We ran r²SCAN on an yttrium-on-germanium substitution in ordered Ge0.25Si0.75 (P-4m2, No. 115) (atomically ordered alloy) (remark: may be far off, from a poor partition) and found that its Bader charge on Y for defect charge state q = 0 is 1.67 e and its Bader charge on Y for defect charge state q = -1 is 1.68 e.

We ran PBEsol on a 4-atom In cluster on Mo(110) (unreacted with the surface) (remark: the same calculation in r2SCAN+rVV10 missed its lab check; a larger cell may hold a lower, longer shape) and found that its energy of the heaped or upright form less the flat-lying form is 1.16 eV.

When the reaction CHCCH* → CHC* + CH* on W(110) is calculated with harmonic transition-state theory on RPBE//rev-vdW-DF2, the log10 of the rate constant of the forward reaction in s⁻¹ at 200 °C is 9.5, the log10 of the rate constant of the forward reaction in s⁻¹ at 300 °C is 10.2, the log10 of the rate constant of the forward reaction in s⁻¹ at 400 °C is 10.6 and the 300 °C reverse rate constant per site at unit coverages, log10(k/s⁻¹) is -1.0.

When an added Rh atom in a-Si3N4 (in charge state +3, EF = (E_VBM + E_CBM)/2, averaged over the most favourable site per cell) is calculated with r²SCAN (remark: not checked against measurements; a learned potential made the glass; charge or spin leaves the guest in some cells; the guest binds to a flaw of the glass in some cells), the formation energy in the Rh-rich limit (bulk Rh reference) is 5.57 eV and the E_sol (ref. free Rh atom) is 0.16 eV.